At the harmonic transition-state theory on r2SCAN+rVV10//rev-vdW-DF2 level, *SiF → *F + *Si on TiSi2(111) (C54 phase, Si-terminated) (remark: the same calculation in rev-vdW-DF2 missed its lab check on barriers; the surface itself rearranges) shows a log10 of the rate constant of the forward reaction in s⁻¹ at 200 °C of 2.0, a log10 of the rate constant of the forward reaction in s⁻¹ at 300 °C of 3.9, a log10 of the rate constant of the forward reaction in s⁻¹ at 400 °C of 5.2 and a log10(k_rev/s⁻¹) at 300 °C, per site at unit coverages of 4.4.
At the HSE level, a C-centred dangling bond with Si₃ back-bonds near the nitrogen-incorporated SiO2/4H-SiC polar-face interfaces (1.0 Å into the 4H-SiC from interface 2, the C face, (000-1), of 4H-SiC against nitrided SiO2) (remark: one site in one model; this method failed its lab check) shows a disproportionation energy U_eff for 2 D^q → D^(q+1) + D^(q−1), q = 0 of 1.92 eV.
According to ωB97M-V//ωB97X-D3(BJ), the gas-phase electron–ZnBr2 collision process yielding the ZnBr⁺ fragment ion, a neutral Br atom and 2 free electrons (remark: not checked against measurements) has a thermochemical threshold at 0 K of 12.42 eV.
At the PBEsol on HSE06 geometries level, a vacancy of Si next to interstitial H in 3C-SiC [F-43m] (3C polytype, charge -1, spin 1, about C3v symmetry, nucleus: Si with 4 C at 1.83 to 1.91 Å, 1.83 Å from the atom with the most spin, mean of 3 alike) shows a spin density integrated over the atom's Voronoi cell of 0.007 electrons.
At the r2SCAN+rVV10 level, Ti(NMe2)4 adsorbed on hydroxylated anatase TiO2(001), with 4.7 terminal OH per nm² (molecular adsorption, coverage 0.78 nm⁻²) (remark: not checked against measurements; the real surface's reconstruction is left out; at best metastable, as a reacted form is lower in r2SCAN+rVV10) shows an electronic adsorption energy ΔE_ads, exothermic negative of -1.53 eV.
At the r2SCAN+rVV10 level, a free-standing (100) film of 6 cation layers cut from polar orthorhombic (Pca21) HfO2 (polar axis c, 1×2 cell, bare, doped with 1 Ti for Hf per 51 Å² cell, dopants in the middle layers) (remark: not checked against measurements; the doped film is only metastable) shows a ⟨ECoN⟩ of Ti of 5.3, a mean Ti bond distance of 1.956 Å, an average Bader effective charge of Ti of 2.34 e and a mean bond-vector change far from the dopant atoms of 0.04 Å.
At the rev-vdW-DF2 level, CH3C(CH3)NH on the (110) surface of tungsten shows a vibrational zero-point energy change accompanying adsorption of -0.01 eV, a net atoms-in-molecules (AIM) charge of the adsorbate of -0.88 e, a work function change upon adsorption at one adsorbate per 1.14 nm² of -0.58 eV and a highest unscaled harmonic adsorbate frequency ω_max of 3222 cm⁻¹.
According to r2SCAN on r2SCAN+rVV10 geometries, reacted hexafluoroacetylacetone (enol) (split into C5HF6O2 (on Al) and H (on O)) on bare, unpassivated (0001) surface of the α polymorph of Al2O3 (at a coverage of 0.73/nm²) (remark: other products may be lower) has a ΔVL on adsorption with respect to the adsorbate-free substrate of -0.12 eV.